formula & system & functional & remark & log10(k$_f$/s⁻¹) at 200 °C, per site at unit coverages & log10(k$_f$/s⁻¹) at 300 °C, per site at unit coverages & log10(k$_f$/s⁻¹) at 400 °C, per site at unit coverages & log₁₀(k_−1/s⁻¹), reverse step, per site with θ = 1 for each reacting adsorbate, T = 300 °C \\
\hline
reaction PhEt* + O* → cyclo[C(CH2CH2)CHCHCHCHCH]* + OH* on Ru(10-15) & PhEt: ethylbenzene & harmonic transition-state theory on optB88-vdW//rev-vdW-DF2 & the same calculation in rev-vdW-DF2 missed its lab check on barriers & -3.7 & -1.0 & 1.0 & -0.2 \\
CH$_2$CHCH$_2$* + O* → CH$_2$CCH$_2$* + OH* on Mo(111) & - & harmonic transition-state theory on optB88-vdW//rev-vdW-DF2 & the same calculation in rev-vdW-DF2 missed its lab check on barriers & 0.5 & 2.7 & 4.2 & 7.0 \\